We ran HSE06 ΔSCF on r2SCAN geometries on a Zn atom (neighbours O at 1.98, 2.00 and 2.02 Å; H at 1.59 Å; nearest metal In at 2.87 Å; 1.59 Å from the defect) at an O vacancy holding one H (charge +1; as H on metal; the missing O was bonded to 1 In and 2 Zn; nearest metals Zn at 2.0 Å, Zn at 2.2 Å, In at 2.5 Å, Zn at 3.0 Å and In at 3.1 Å) in amorphous oxide with a metal composition of In:Ga:Zn = 2:1:3 (remark: not checked against measurements; a learned potential made the glass; without the cell's charged background, about 0.2 eV higher per unit of positive charge) and found that its Zn 2p core-level binding energy shift relative to the Zn average in the defect-free film is 0.45 eV. When gaseous TiCl2(NH2) (name: amidodichlorotitanium) is calculated with ωB97X-D3(BJ), the Hirshfeld charge of the titanium atom is 0.51 e, the Hirshfeld charge q(Cl) per atom is -0.21 e, the net Hirshfeld charge on the amido (NH2) group is -0.09 e, the Hirshfeld spin on Ti is 1.00, the integrated spin density on each Cl atom (Hirshfeld partitioning) is 0.01 and the Hirshfeld ρ_spin(NH2) is -0.01. When the elementary step CO2* → CO* + O* on CO-precovered Rh(111) (9.9 CO/nm²) (lateral cell area: 1.01 nm²) is calculated with rev-vdW-DF2 (remark: the barrier may be too high, as the path starts above the reactants' lowest state), the length of the breaking O-C bond in the transition state is 1.82 Å, the magnitude of the imaginary vibrational wavenumber at the saddle point, slab kept rigid is 397 cm-1, the Bader charge on the adsorbate in the transition state (net) is -0.61 e and the ZPE correction to the forward barrier is -0.06 eV. We ran HSE06-D3(BJ)//r2SCAN+rVV10 on the reaction C3H9OSi* + H* → C3H10OSi at a full inhibitor layer of (dimethylamino)trimethylsilane (bound by SiMe3(NMe2) + H* → SiC3H9* + C2H7N; 2.8 per nm²) on Cu2O(100) with 5.6×10¹⁴ cm⁻² bridging OH (copper native oxide model) (slab cell with a surface area of 1.43 nm²) (remark: r2SCAN+rVV10 missed its lab check on layers' densities and losses; a lower path may exist; an unconfirmed saddle) and found that its activation energy is 2.23 eV. We ran r2SCAN on a C dangling bond back-bonded to three Si atoms near the interface of SiO2 on the polar (0001) and (000-1) faces of 4H-SiC (interface 2 (SiO2 on the carbon face, (000-1), of 4H-SiC), 0.9 Å into the 4H-SiC) (remark: one site in one model; the same calculation in HSE06 failed its lab check) and found that its Et − Ev (0/-1), 4H-SiC is 1.49 eV. When Cu/Cu(111), single adatom at a B-type step with alternating Cu and In edge atoms is calculated with transition-state theory on PBEsol with r2SCAN+rVV10's prefactor (remark: the same calculation in r2SCAN+rVV10 missed its lab check on barriers; the adatom is metastable, as it's lower once it enters or rearranges the surface; the added element's arrangement is assumed), the per-path rate constant for interlayer hopping down the step at 25 °C is 1300 s⁻¹, the per-path rate constant for interlayer hopping down the step at 100 °C is 120000 s⁻¹, the per-path rate constant for interlayer hopping down the step at 250 °C is 1.9e+07 s⁻¹ and the per-path rate constant for interlayer hopping down the step at 400 °C is 3.2e+08 s⁻¹. When conversion of the ring species cyclo[CH2CH2CH2CH2CH2]* to cyclo[CH2CH2CH2CH2CH]* with release of H* onto Ru(0001) is calculated with RPBE//rev-vdW-DF2 (remark: the reactant is unbound in this method, so this means little), the activation energy from the adsorbed reactant is 0.81 eV. We ran r2SCAN ΔSCF on a Hf monovacancy in monoclinic HfZrO4 (hafnium zirconate) (space group Pc) (polar orthorhombic phase, Hf and Zr in alternate (001) planes, charge -4, atom: Hf with 7 O at 2.05 to 2.23 Å, 3.5 Å from the defect) (remark: such values missed their lab check, which had only other elements; the frozen core may make Hf's shifts 10 to 20% too large) and found that its Hf 4f core-level shift relative to the perfect crystal is -0.78 eV, its initial-state Hf 4f binding-energy shift with respect to the pristine crystal is -0.77 eV and its screening contribution to the Hf 4f binding-energy shift with respect to the pristine crystal is -0.01 eV. When an O atom (bonded to 1 In and 2 Ga at 1.84 to 2.14 Å) in low-density amorphous structure of InGaZnO4 at 5.24 grams per cubic centimetre (quenched, defect-free, sample ID 7) is calculated with r2SCAN with semicore states (remark: such values missed their lab check; a learned potential made the glass), the ¹⁷O QCC (C_Q) is 5.23 MHz. When gaseous iPrCp (name: isopropylcyclopentadienyl radical) is calculated with ωB97M-V//ωB97X-D3(BJ) (remark: spin-contaminated), the energy of the rearranged cation relative to the cation at the neutral geometry is -0.86 eV. When the gas-phase reaction Ru(C2H5)Cp(CO) + B(OH)(OSiH3)2 → RuH(OB(OSiH3)2)(C2H5)Cp(CO) (second reactant: a molecular model of boron's hydroxyl; surface modeled: silica) is calculated with ωB97X-D3(BJ), the net charge on the Ru atom in reactant 1 by Hirshfeld partitioning is 0.29 e, the length of the reacting H–O bond in the second reactant is 0.96 Å and the Mayer bond order of the second reactant's reacting hydrogen–oxygen bond is 0.91. We ran HSE06 (relaxed in HSE06) on the nitrogen-on-oxygen substitutional defect in amorphous indium-gallium-zinc oxide (In:Ga:Zn molar ratio of 4:2:3) (oxygen site, original nearest neighbors: Zn 1.94 Å, In 2.12 Å, In 2.24 Å, In 2.28 Å) (remark: a learned potential made the glass; not checked against measurements, and a related check on crystals missed; one site in one model) and found that its (+/0) level's depth below the conduction band minimum is 0.65 eV, its (0/-) level's depth below the conduction band minimum is 1.00 eV, its (+/-) level relative to the valence band maximum is 1.32 eV, its (+/0) level relative to the valence band maximum is 1.49 eV and its (0/-) level relative to the valence band maximum is 1.14 eV. We ran B2GP-PLYP-D3(BJ)//ωB97X-D3(BJ) on the reaction ScI(g) → Sc(g) + I(g) (remark: not checked against measurements; includes a large, rough spin-orbit shift; a ground state's spin is unsure) and found that its bond dissociation energy (BDE) at 0 K is 3.06 eV. When gaseous TeH(OMe) (name: hydrido(methoxo)tellurium) is calculated with ωB97M-V without VV10//ωB97X-D3(BJ) (remark: not checked against measurements), the α_iso (static, electronic) is 8.78 Å^3. We ran PBE0-D3(BJ)//ωB97X-D3(BJ) on the gas-phase dissociative ionization e⁻ + nPrSH → CH2CH2SH⁺ (rearranged) + CH3 + 2 e⁻ (parent molecule: 1-propanethiol) (remark: not checked against measurements) and found that its thermodynamic threshold (T = 0 K) is 10.34 eV. When a shorted capacitor of wurtzite ZnO (0001) between Ru(0001) electrodes (8 cation planes thick, hcp Ru strained to fit the film, abrupt single-domain model) is calculated with PBEsol on r2SCAN+rVV10 geometries (remark: the same calculation in HSE06 missed its lab check; carriers spilled into the film in r2SCAN+rVV10, so barriers and fields reflect a pinned band edge, not the interface), the φBn at the interface where P points from the electrode into the film is -0.85 eV, the Φn (P pointing toward the interface) is 0.05 eV, the Schottky barrier for holes ΦBp (P away from the contact) is 1.55 eV and the Φp (P pointing toward the interface) is 0.66 eV.